| compound | symmetry | theory | result |
|---|---|---|---|
| Mg$_{2}$InSbN$_{4}$ | Pmn2$_{1}$ | Boltzmann equation in r2SCAN | share of the lattice thermal conductivity that is tunnelling between modes at 300 K by the Boltzmann equation in r2SCAN 0.24 %; ratio of the best direction's lattice thermal conductivity to the worst's at 300 K by the Boltzmann equation in r2SCAN 1.64; lattice thermal conductivity in its worst direction at 300 K by the Boltzmann equation in r2SCAN 37.24 W/(m K); mean width of the phonons, as a share of their frequency, at 300 K by the Boltzmann equation in r2SCAN 0.43 %; mean lattice thermal conductivity at 300 K by the Boltzmann equation in r2SCAN 48.78 W/(m K); mean lattice thermal conductivity in r2SCAN at 300 K in grains of 20 nm 6.51 W/(m K) |
| CuInSnS$_{4}$ thiospinel | Imma | Boltzmann equation in r2SCAN | share of the lattice thermal conductivity that is tunnelling between modes at 300 K by the Boltzmann equation in r2SCAN 5.51 %; ratio of the best direction's lattice thermal conductivity to the worst's at 300 K by the Boltzmann equation in r2SCAN 1.34; lattice thermal conductivity in its worst direction at 300 K by the Boltzmann equation in r2SCAN 3.27 W/(m K); mean width of the phonons, as a share of their frequency, at 300 K by the Boltzmann equation in r2SCAN 2.68 %; mean lattice thermal conductivity at 300 K by the Boltzmann equation in r2SCAN 3.90 W/(m K) |
| Lu2ZrO5 | Cmcm | Boltzmann equation in r2SCAN | share of the lattice thermal conductivity that is tunnelling between modes at 300 K by the Boltzmann equation in r2SCAN 2.36 %; ratio of the best direction's lattice thermal conductivity to the worst's at 300 K by the Boltzmann equation in r2SCAN 1.60; lattice thermal conductivity in its worst direction at 300 K by the Boltzmann equation in r2SCAN 8.69 W/(m K); mean width of the phonons, as a share of their frequency, in r2SCAN at 300 K 1.7 %; mean lattice thermal conductivity at 300 K by the Boltzmann equation in r2SCAN 11.79 W/(m K) |
| Cu$_{2}$GaAlS$_{4}$ | I$\bar{4}$ | Boltzmann equation in r2SCAN | share of the lattice thermal conductivity that is tunnelling between modes at 300 K by the Boltzmann equation in r2SCAN 1.43 %; ratio of the lattice thermal conductivity in r2SCAN at 300 K in the best direction to that in the worst 1.05; lattice thermal conductivity in r2SCAN at 300 K in the worst direction 7.97 W/(m K); mean width of the phonons, as a share of their frequency, in r2SCAN at 300 K 2.7 %; mean lattice thermal conductivity at 300 K by the Boltzmann equation in r2SCAN 8.22 W/(m K) |
| CaBi$_{4}$O$_{9}$ | P2/c | Boltzmann equation in r2SCAN | share of the lattice thermal conductivity that is tunnelling between modes at 300 K by the Boltzmann equation in r2SCAN 29.16 %; ratio of the best direction's lattice thermal conductivity to the worst's at 300 K by the Boltzmann equation in r2SCAN 1.35; lattice thermal conductivity in its worst direction at 300 K by the Boltzmann equation in r2SCAN 1.38 W/(m K); mean width of the phonons, as a share of their frequency, at 300 K by the Boltzmann equation in r2SCAN 4.33 %; mean lattice thermal conductivity in r2SCAN at 300 K 1.56 W/(m K) |
| Cd4BeTe5 | I-4 | Boltzmann equation in r2SCAN+rVV10 | share of the lattice thermal conductivity that is tunnelling between modes at 300 K by the Boltzmann equation in r2SCAN 2.53 %; ratio of the best direction's lattice thermal conductivity to the worst's at 300 K by the Boltzmann equation in r2SCAN 1.16; lattice thermal conductivity in its worst direction at 300 K by the Boltzmann equation in r2SCAN 3.26 W/(m K); mean width of the phonons, as a share of their frequency, at 300 K by the Boltzmann equation in r2SCAN 1.45 %; mean lattice thermal conductivity in r2SCAN with dispersion forces at 300 K 3.62 W/(m K) |
| ordered ZnSe$_{0.25}$S$_{0.75}$ | R3m | Boltzmann equation in r2SCAN+rVV10 | share of the lattice thermal conductivity that is tunnelling between modes at 300 K by the Boltzmann equation in r2SCAN 2.00 %; ratio of the best direction's lattice thermal conductivity to the worst's at 300 K by the Boltzmann equation in r2SCAN 1.12; lattice thermal conductivity in its worst direction at 300 K by the Boltzmann equation in r2SCAN 17.73 W/(m K); mean width of the phonons, as a share of their frequency, at 300 K by the Boltzmann equation in r2SCAN 1.60 %; mean lattice thermal conductivity at 300 K by the Boltzmann equation in r2SCAN 19.11 W/(m K); mean lattice thermal conductivity in r2SCAN with dispersion forces at 300 K in grains of 20 nm 3.45 W/(m K) |
| ScGaO3 | P63cm | Boltzmann equation in r2SCAN | share of the lattice thermal conductivity that is tunnelling between modes at 300 K by the Boltzmann equation in r2SCAN 6.24 %; ratio of the best direction's lattice thermal conductivity to the worst's at 300 K by the Boltzmann equation in r2SCAN 1.04; lattice thermal conductivity in its worst direction at 300 K by the Boltzmann equation in r2SCAN 12.85 W/(m K); mean width of the phonons, as a share of their frequency, at 300 K by the Boltzmann equation in r2SCAN 1.74 %; mean lattice thermal conductivity in r2SCAN at 300 K 13.03 W/(m K) |
| BiZrRuO6 | P312 | Boltzmann equation in r2SCAN | share of the lattice thermal conductivity that is tunnelling between modes at 300 K by the Boltzmann equation in r2SCAN 16.93 %; mean width of the phonons, as a share of their frequency, at 300 K by the Boltzmann equation in r2SCAN 3.17 % |
| Pb$_{3}$GeO$_{5}$ | P2$_{1}$ | Boltzmann equation in r2SCAN | share of the lattice thermal conductivity that is tunnelling between modes at 300 K by the Boltzmann equation in r2SCAN 33.28 %; ratio of the best direction's lattice thermal conductivity to the worst's at 300 K by the Boltzmann equation in r2SCAN 1.24; lattice thermal conductivity in its worst direction at 300 K by the Boltzmann equation in r2SCAN 0.81 W/(m K); mean width of the phonons, as a share of their frequency, at 300 K by the Boltzmann equation in r2SCAN 6.44 %; mean lattice thermal conductivity in r2SCAN at 300 K 0.878 W/(m K) |
| Sc$_{2}$GeO$_{5}$ | C2/c | Boltzmann equation in r2SCAN | share of the lattice thermal conductivity that is tunnelling between modes at 300 K by the Boltzmann equation in r2SCAN 7.96 %; mean width of the phonons, as a share of their frequency, at 300 K by the Boltzmann equation in r2SCAN 1.25 % |
| Al$_{2}$WO$_{6}$ | P$\bar{3}$1m | Boltzmann equation in r2SCAN | share of the lattice thermal conductivity that is tunnelling between modes at 300 K by the Boltzmann equation in r2SCAN 1.58 %; ratio of the best direction's lattice thermal conductivity to the worst's at 300 K by the Boltzmann equation in r2SCAN 1.21; lattice thermal conductivity in its worst direction at 300 K by the Boltzmann equation in r2SCAN 21.38 W/(m K); mean width of the phonons, as a share of their frequency, in r2SCAN at 300 K 0.8 %; mean lattice thermal conductivity at 300 K by the Boltzmann equation in r2SCAN 22.85 W/(m K) |
| beta-K2SO4-type barium orthosilicate | - | Boltzmann equation in r2SCAN | share of the lattice thermal conductivity that is tunnelling between modes at 300 K by the Boltzmann equation in r2SCAN 28.42 %; ratio of the lattice thermal conductivity in r2SCAN at 300 K in the best direction to that in the worst 1.25; lattice thermal conductivity in r2SCAN at 300 K in the worst direction 1.01 W/(m K); mean width of the phonons, as a share of their frequency, in r2SCAN at 300 K 4.9 %; mean lattice thermal conductivity at 300 K by the Boltzmann equation in r2SCAN 1.14 W/(m K) |
| Mg$_{2}$AsN$_{3}$ | Cmc2$_{1}$ | Boltzmann equation in r2SCAN | share of the lattice thermal conductivity that is tunnelling between modes at 300 K by the Boltzmann equation in r2SCAN 0.62 %; ratio of the best direction's lattice thermal conductivity to the worst's at 300 K by the Boltzmann equation in r2SCAN 1.24; lattice thermal conductivity in r2SCAN at 300 K in the worst direction 39.6 W/(m K); mean width of the phonons, as a share of their frequency, at 300 K by the Boltzmann equation in r2SCAN 0.62 %; mean lattice thermal conductivity at 300 K by the Boltzmann equation in r2SCAN 43.26 W/(m K) |
| MgCdTeSe | R3m | Boltzmann equation in r2SCAN+rVV10 | share of the lattice thermal conductivity that is tunnelling between modes at 300 K by the Boltzmann equation in r2SCAN 1.00 %; ratio of the best direction's lattice thermal conductivity to the worst's at 300 K by the Boltzmann equation in r2SCAN 1.25; lattice thermal conductivity in its worst direction at 300 K by the Boltzmann equation in r2SCAN 5.61 W/(m K); mean width of the phonons, as a share of their frequency, at 300 K by the Boltzmann equation in r2SCAN 1.50 %; mean lattice thermal conductivity in r2SCAN with dispersion forces at 300 K 6.55 W/(m K) |
| CaCdSeS | P3m1 | Boltzmann equation in r2SCAN+rVV10 | share of the lattice thermal conductivity that is tunnelling between modes at 300 K by the Boltzmann equation in r2SCAN 2.98 %; ratio of the best direction's lattice thermal conductivity to the worst's at 300 K by the Boltzmann equation in r2SCAN 1.46; lattice thermal conductivity in its worst direction at 300 K by the Boltzmann equation in r2SCAN 2.71 W/(m K); mean width of the phonons, as a share of their frequency, at 300 K by the Boltzmann equation in r2SCAN 3.31 %; mean lattice thermal conductivity in r2SCAN with dispersion forces at 300 K 3.55 W/(m K) |
| PbLa$_{2}$Te$_{4}$ | C2/m | Boltzmann equation in r2SCAN+rVV10 | share of the lattice thermal conductivity that is tunnelling between modes at 300 K by the Boltzmann equation in r2SCAN 10.14 %; ratio of the best direction's lattice thermal conductivity to the worst's at 300 K by the Boltzmann equation in r2SCAN 1.73; lattice thermal conductivity in its worst direction at 300 K by the Boltzmann equation in r2SCAN 0.70 W/(m K); mean width of the phonons, as a share of their frequency, at 300 K by the Boltzmann equation in r2SCAN 3.52 %; mean lattice thermal conductivity at 300 K by the Boltzmann equation in r2SCAN 0.95 W/(m K) |
| BaIn$_{2}$P$_{2}$ | P2$_{1}$/m | Boltzmann equation in r2SCAN | share of the lattice thermal conductivity that is tunnelling between modes at 300 K by the Boltzmann equation in r2SCAN 4.55 %; ratio of the lattice thermal conductivity in r2SCAN at 300 K in the best direction to that in the worst 2.97; lattice thermal conductivity in r2SCAN at 300 K in the worst direction 1.49 W/(m K); mean width of the phonons, as a share of their frequency, in r2SCAN at 300 K 1.1 %; mean lattice thermal conductivity at 300 K by the Boltzmann equation in r2SCAN 2.80 W/(m K) |
| MgAl$_{10}$O$_{16}$ | R3m | Boltzmann equation in r2SCAN | share of the lattice thermal conductivity that is tunnelling between modes at 300 K by the Boltzmann equation in r2SCAN 6.02 %; ratio of the best direction's lattice thermal conductivity to the worst's at 300 K by the Boltzmann equation in r2SCAN 1.04; lattice thermal conductivity in its worst direction at 300 K by the Boltzmann equation in r2SCAN 25.17 W/(m K); mean width of the phonons, as a share of their frequency, at 300 K by the Boltzmann equation in r2SCAN 0.81 %; mean lattice thermal conductivity at 300 K by the Boltzmann equation in r2SCAN 25.77 W/(m K); mean lattice thermal conductivity in r2SCAN at 300 K in grains of 20 nm 6.34 W/(m K) |
| Cd$_{2}$Si$_{2}$AsP$_{3}$ | C2 | Boltzmann equation in r2SCAN | share of the lattice thermal conductivity that is tunnelling between modes at 300 K by the Boltzmann equation in r2SCAN 0.74 %; ratio of the best direction's lattice thermal conductivity to the worst's at 300 K by the Boltzmann equation in r2SCAN 1.09; lattice thermal conductivity in its worst direction at 300 K by the Boltzmann equation in r2SCAN 9.61 W/(m K); mean width of the phonons, as a share of their frequency, at 300 K by the Boltzmann equation in r2SCAN 0.94 %; mean lattice thermal conductivity at 300 K by the Boltzmann equation in r2SCAN 10.01 W/(m K) |
| Bi$_{4}$O$_{7}$ | P$\bar{1}$ | Boltzmann equation in r2SCAN | share of the lattice thermal conductivity that is tunnelling between modes at 300 K by the Boltzmann equation in r2SCAN 43.16 %; ratio of the lattice thermal conductivity in r2SCAN at 300 K in the best direction to that in the worst 1.67; lattice thermal conductivity in r2SCAN at 300 K in the worst direction 0.85 W/(m K); mean width of the phonons, as a share of their frequency, in r2SCAN at 300 K 6.2 %; mean lattice thermal conductivity at 300 K by the Boltzmann equation in r2SCAN 1.14 W/(m K) |
| BaCu2O2 | I41/amd | Boltzmann equation in r2SCAN | share of the lattice thermal conductivity that is tunnelling between modes at 300 K by the Boltzmann equation in r2SCAN 10.76 %; ratio of the best direction's lattice thermal conductivity to the worst's at 300 K by the Boltzmann equation in r2SCAN 1.41; lattice thermal conductivity in r2SCAN at 300 K in the worst direction 2.28 W/(m K); mean width of the phonons, as a share of their frequency, at 300 K by the Boltzmann equation in r2SCAN 4.14 %; mean lattice thermal conductivity at 300 K by the Boltzmann equation in r2SCAN 2.90 W/(m K) |
| Ba6ZrO8 | Fm-3m | Boltzmann equation in r2SCAN | share of the lattice thermal conductivity that is tunnelling between modes at 300 K by the Boltzmann equation in r2SCAN 21.29 %; ratio of the best direction's lattice thermal conductivity to the worst's at 300 K by the Boltzmann equation in r2SCAN 1.00; lattice thermal conductivity in r2SCAN at 300 K in the worst direction 1.80 W/(m K); mean width of the phonons, as a share of their frequency, at 300 K by the Boltzmann equation in r2SCAN 6.32 %; mean lattice thermal conductivity at 300 K by the Boltzmann equation in r2SCAN 1.80 W/(m K) |
| Sc$_{2}$MoO$_{6}$ | P4$_{2}$/mnm | Boltzmann equation in r2SCAN | share of the lattice thermal conductivity that is tunnelling between modes at 300 K by the Boltzmann equation in r2SCAN 11.56 %; ratio of the best direction's lattice thermal conductivity to the worst's at 300 K by the Boltzmann equation in r2SCAN 1.04; lattice thermal conductivity in its worst direction at 300 K by the Boltzmann equation in r2SCAN 6.97 W/(m K); mean width of the phonons, as a share of their frequency, at 300 K by the Boltzmann equation in r2SCAN 3.90 %; mean lattice thermal conductivity in r2SCAN at 300 K 7.05 W/(m K) |